Fe4Ge2IrPd in P-4m2
functional: r2SCAN meta-GGA
net spin moment: 1.32 μB/atom